Simulation summary

Calculations on the removal of one surface atom as H2O(g) on initially bare α-quartz SiO2(0001), closed by siloxane bridges, after adsorbing 3.5 HCl per nm² (1.44 nm² cell) with HSE06//r2SCAN+rVV10 (remark: not checked against measurements; a rebuilt layer, which a real surface needn't reach; an upper bound) yield a removal energy (at the easiest site found, with any ligands taken from the surface) of 1.11 eV.